First-principles data

formula	system	functional	remark	result
Mn on the Si site at the (110) twin boundary in MnP-type NiSi	one solute atom per 0.68 nm²	DFT-PBEsol	not checked against measurements; the fracture surfaces are metastable	Rice-Wang embrittlement energy per solute atom, signed negative for embrittlers and positive for cohesion enhancers, solute at its lowest-energy site on either fracture surface -0.17 eV
S_Ni substitutional defect in the first atomic layer of the Ni-terminated δ-Ni2Si(100) surface	axes b < a < c, S relaxes off the site	BEEF-vdW on rescaled rev-vdW-DF2 geometries	the same calculation in rev-vdW-DF2 missed its lab check on pure metals; run without spin, though it may be magnetic; metastable, as the impurity lies lower away from the site	impurity segregation energy, E(this site) − E(same site type 4.4 Å deep) -3.76 eV
Hf0.5Zr0.5O2 in the tetragonal P42/nmc phase with 3.12% scandium and 3.12% phosphorus substitution on the cation sublattice	stress-free, one quasi-random Hf15Zr15ScPO64 cell	DFT-PBEsol	not checked against measurements	calculated bandgap energy (counting any defect levels) 4.18 eV
gas-phase dissociation InMe3(PMe3) → InMe3 + PMe3	-	ωB97M-V//ωB97X-D3(BJ)	not checked against measurements	D_0 0.70 eV
gas-phase reaction NbEt5 + H2O → NbEt4(OH) + C2H6	-	ωB97M-V//PBE0-D3(BJ)	not checked against measurements	enthalpy of reaction at 298 K -158.3 kJ mol⁻¹; Gibbs free energy of reaction at 298 K and 1 bar -168 kJ mol⁻¹; Gibbs free energy of reaction at 500 K and 1 bar -173 kJ mol⁻¹; Gibbs free energy of reaction at 700 K and 1 bar -176 kJ mol⁻¹
corundum (Al2O3)	aluminum-site iron, charge -2, spin 3/2, about C3 symmetry, nucleus: O with 3 Al at 1.78 to 1.89 Å and 1 Fe at 2.29 Å, 2.29 Å from the atom with the most spin, mean of 3 alike	DFT-HSE06	-	atomic p spin population ρp (PAW sphere) 0.016 electrons
unsupported 6-cation-layer HfO2 (101) slab cleaved from the tetragonal P42/nmc phase	indexed on a 3.6 × 3.6 × 5.2 Å cell, bare, doped with 2 Al for Hf and 1 O vacancy per 45 Å² cell, dopants in the middle layers	PBEsol on r²SCAN+rVV10 geometries	not checked against measurements; the doped film is only metastable	Al solution energy referenced to α-Al2O3 and m-HfO2 1.045 eV per Al; vacuum-level step change abs(ΔE_vac(doped) − ΔE_vac(undoped)) 0.10 eV
the gas-phase dissociative ionization e⁻ + MeSH → SMe + H⁺ + 2 e⁻	parent molecule: methanethiol	PBE0-D3(BJ)//ωB97X-D3(BJ)	not checked against measurements	thermodynamic threshold (T = 0 K) 17.18 eV